Calculated properties

a-TiSi2O6, one Ar atom, at one cell's bottleneck, in a ring of 3 Ti, 4 Si and 7 O atoms, centred 2.19 Å from the nearest atom of the undisturbed glass, closest contact Ar to O 2.59 Å | PBE0-D3(BJ) on r²SCAN+rVV10 geometries (remark: not checked against measurements; a learned potential made the glass) | permeation activation energy EP (maximum along the most favorable pathway through the glass, measured from the free gas): 1.52 eV
low quartz (silica), (Mg_Si–Na_i) defect complex, charge -1, atom: Mg with 4 O at 1.84 to 1.94 Å and 1 Na at 2.63 Å, part of the defect | PBEsol ΔSCF on r²SCAN geometries (remark: such values missed their lab check, which had only other elements; the frozen core may make Mg's shifts 10 to 20% too large) | ΔEB(Mg 2p) relative to Mg_Si (q = -2): 1.29 eV
rutile SnO2 (space group P42/mnm), Co on Sn's site, charge 0, spin 1/2, about D2h symmetry, nucleus: Co with 6 O at 1.91 to 1.93 Å, part of the defect and with the most spin | DFT-HSE06 | N↑ − N↓ in the atom's Voronoi cell: 1.167 electrons | PAW-sphere s spin population of the atom: 0.008 electrons | p-projected spin magnetization within the atom's PAW sphere: 0.016 electrons | Nd↑ − Nd↓ in the atom's PAW sphere: 1.137 electrons
cubic Dy₂O₃, Cu-for-Dy substitution, 8a site, CN = 6 (O), d_avg = 2.28 Å | r²SCAN with HSE06 band edges (remark: this method missed its lab check) | lowest stable charge state q: -2 e
SiHCl3* → SiCl3* + H* step on a NiSi(111) slab with Ni/Si termination and 1.9 Me-amd per nm² already adsorbed, 1.54 nm² cell, Me-amd: N,N'-dimethylacetamidinate | r²SCAN+rVV10//rev-vdW-DF2 (remark: the same calculation in rev-vdW-DF2 missed its lab check on clean surfaces' barriers; the layer rearranges into a higher form than its reference, and a lower one may exist; the search may have missed a lower arrangement of the layer) | intrinsic activation energy of the surface step, from the adsorbed reactant: 0.63 eV
diffusion of the interstitial C along the coincidence interface of RhAl(110) with O-terminated α-quartz SiO2(0001), 10:6 coincidence cell, rotation angle 0°, SiO2 strained by 0.9% and -1.1% | DFT-r2SCAN (remark: this method missed its lab check; an idealized interface; metastable, as the host can rebuild around the defect) | migration barrier along [001]: 2.50 eV | migration barrier along [1-10]: 2.50 eV | lowest activation energy for migration along the boundary minus that in the bulk: 1.93 eV | migration barrier in the easiest direction minus the bulk's, plus the segregation energy: -2.17 eV
acid hydrolysis of the Ti–N bond by aqueous H3O⁺ in the TiF3-NH2 cluster model of an oxidized titanium nitride surface, explicit solvation by 3 extra waters, 1 molar etchant, hydrolytic mechanism | ωB97M-V/C-PCM//B3LYP-D4 (remark: this method missed its lab check; includes the metal's uptake of water; the metal may hold too few waters) | Gibbs energy change ΔG for forming the prereaction complex from the separated reactants at 25 °C: -102.7 kJ/mol | transition-state Gibbs energy with respect to the separated reactants (Ti–N scission, 25 °C): -35.6 kJ/mol | ΔG of the product complex vs. separated reactants (25 °C): -138.5 kJ/mol
step Zr(C2H5)I3* + H* -> ZrI3* + C2H6* over Al-terminated D0₂₃ ZrAl3(110) | RPBE//rev-vdW-DF2 (remark: this method puts whole depositions too far uphill) | reaction energy for separately adsorbed reactants and products: -0.47 eV
cubic yttrium oxide, Si_Y, at the Y site with 6 O neighbors (average distance 2.28 Å), spin moment 1 μB in the 0 charge state and 0 μB in the -1 charge state, with the -1 charge state in a metastable structure | HISS (remark: one charge is never the lowest (negative U); a lower electronic state was found; such values missed their lab check) | E_abs for electron photoemission to the conduction band from q = -1 (vertical): 1.07 eV
a 3-atom Al cluster on bare RuO2(110), lowest form found, unreacted with the surface | RPBE (remark: the same calculation in r2SCAN+rVV10 missed its lab check; rests on an intact structure that is metastable against reacting with the surface; the slab's magnetism may be an artefact) | energy gain per atom on clustering of isolated adatoms (positive if clustering is favorable): 0.00 eV | energy cost of splitting off one atom as an isolated adatom: -0.74 eV | formation energy per atom with respect to bulk metal: -0.76 eV | cluster binding energy per atom with respect to atoms in vacuum (> 0 if bound): 3.91 eV
the reaction HfI4* + Si* → HfI3* + SiI* on Si-terminated HfSi(210) (axes b < c < a) | harmonic transition-state theory on optB88-vdW//rev-vdW-DF2 (remark: the same calculation in rev-vdW-DF2 missed its lab check on barriers) | log10 of the site-normalized forward rate constant in s⁻¹ at unit coverages, 200 °C: 6.4 | log10 of the site-normalized forward rate constant in s⁻¹ at unit coverages, 300 °C: 7.5 | log10 of the site-normalized forward rate constant in s⁻¹ at unit coverages, 400 °C: 8.2 | base-10 logarithm of the per-site reverse rate constant in s⁻¹ at 300 °C and unit coverages: 10.7
hexagonal germanium dioxide, (N_O–H_i) defect complex, charge +1, spin 1/2, about C1 symmetry, nucleus: O with 2 Ge at 1.73 to 1.75 Å, 2.73 Å from the atom with the most spin | r²SCAN on HSE06 geometries (remark: in a test radical the isotropic part was over 25% off the all-electron value) | isotropic ¹⁷O hyperfine constant A_iso: -9.16 MHz | electron–nuclear dipolar coupling constant T for ¹⁷O (A∥ = A_iso + 2T): -6.57 MHz
gaseous BEt3, name: triethylborane | binary-encounter-Bethe (BEB) theory on G0W0 levels//ωB97X-D3(BJ) (remark: this method missed its lab check) | maximum total electron-impact ionization cross section: 20.6 Å²
Ta2N (space group P-31m), In on N's site, the lowest of the inequivalent sites, rich limits set by the pure elements or spontaneous vacancies, ignoring other compounds | optB86b-vdW on r²SCAN geometries (remark: not checked against measurements) | solution energy of In under Ta-rich conditions, relative to bulk In: 7.35 eV | solution energy of In under N-rich conditions, relative to bulk In: 10.45 eV
missing W atom near the interface between an amorphous HfO2 overlayer and monolayer WSe2, interface 2, 3.2 Å into the single-layer WSe2, bonded to 6 Se | r²SCAN+rVV10 (remark: one site in one model; shallow levels aren't counted; the carrier is trapped on other atoms nearby; a broken-symmetry spin state) | equilibrium charge state at EF = E_VBM of monolayer WSe2: 0.00 e | net charge of the most stable defect state when the Fermi level is aligned with the CBM of the WSe2 monolayer: -4 e
H_i in the interfacial region of HfSiO4 on Si(001), 7.6 Å inside a-HfSiO4, from interface 2, the lower Si(001)/a-HfSiO4 interface, bonded to 1 O in the +1 charge state and to 1 Si in the -1 state | DFT-HSE06 (remark: one site in one model) | total spin magnetisation in charge state -1: 0.00 μ_B | closest-neighbor bond length of the H atom, to Si, charge state -1: 1.475 Å | intrinsic atomic orbital (IAO) partial charge of H in charge state -1: -0.20 e